- MgNbRh2 (Fm-3m): r2SCAN meta-GGA Fermi-level density of states 0.77 per eV per atom
- La5ZnSi3 (P-62m): r2SCAN meta-GGA volume magnetization μ_0M 0.089 T, P(E_F) 13 %
- orthorhombic copper cadmium germanium sulfide: r2SCAN meta-GGA mean atoms-in-molecules (AIM) basin volume for Cu 14.0 Å³, mean atoms-in-molecules (AIM) basin volume for Cd 19.4 Å³, mean atoms-in-molecules (AIM) basin volume for Ge 13.3 Å³, mean atoms-in-molecules (AIM) basin volume for S 24.4 Å³
- RbTmSiSe4 (P21/m): HSE06 hybrid DFT (remark: 4f levels left out) calculated minimum direct energy gap 2.93 eV
- LiBiGe3Te5 (R3m): r2SCAN shifted to the HSE06 gap with spin–orbit coupling calculated absorption edge offset above E_g 0.24 eV, threshold energy for direct absorption of 10 per micrometer 1.12 eV, direct-transition absorption coefficient α(589 nm) 94 per μm, ideal PCE at 0.5 μm absorber thickness (direct transitions only) 8.8 %
- NbVO4 (I41/a): r2SCAN with spin–orbit coupling orbital moment μ_L of Nb for spins parallel to the c axis -0.002 Bohr magnetons, orbital moment μ_L of V for spins parallel to the c axis -0.028 Bohr magnetons, Nb orbital moment for magnetization along the a axis -0.002 Bohr magnetons, V orbital moment for magnetization along the a axis -0.033 Bohr magnetons
- Sr8Ga2Sn (C2/m): r2SCAN meta-GGA site-projected magnetic moment of Ga -0.08 Bohr magnetons, site-projected magnetic moment of Sn -0.09 Bohr magnetons
- Y3Mg3Zn2Al (P-62m): r2SCAN meta-GGA CIELAB lightness L* 84, colour parameter a* -1, b* (CIELAB color) 4, colour coordinate C* (CIELAB) 5
- Rb6Au2OCl2 (C2/m): r2SCAN+rVV10 occupation n_3p per Cl atom 5.8, chlorine 3p band centre (filled states only, valence band top at zero) -3.44 eV
- KIn2F8 (C2/m): r2SCAN meta-GGA ΔE_f -2.6 eV per atom
- MnNiRh2 (I-4m2): r2SCAN meta-GGA occupation n_3d per Mn atom 5.5, E_F-referenced center of mass of the occupied Mn 3d partial DOS -2.91 eV, occupation n_3d per Ni atom 8.8, E_F-referenced center of mass of the occupied Ni 3d partial DOS -1.82 eV, occupation n_4d per Rh atom 8.3, E_F-referenced center of mass of the occupied Rh 4d partial DOS -2.94 eV
- Sn4AsSeS2 (P2/m): r2SCAN+rVV10 ρλ product along the least favorable axis 25.2 ×10⁻¹⁶ Ω m²